Within r²SCAN+rVV10//PBE0-D3(BJ), the gas-phase reaction SiH3CH3 → SiHCH3 + H2 (remark: not checked against measurements) is found to have a ΔH_rxn at 298 K of 250.9 kJ/mol.